| compound | method | remark | result |
|---|---|---|---|
| the gas-phase reaction MgCp(vinyl) → MgCp + vinyl | PBE0-D3(BJ) | not checked against measurements | DH_298 (bond dissociation enthalpy) 286.6 kJ mol⁻¹; reaction entropy at a temperature of 298 K and a pressure of 1 bar 143 J/(mol K) |
| gas-phase reaction ZnMe(OtBu) → Zn(OtBu) + Me | CCSD(T)//PBE0-D3(BJ) | the same calculation in ωB97M-V missed its lab check | DH_298 (bond dissociation enthalpy) 323.8 kJ mol⁻¹ |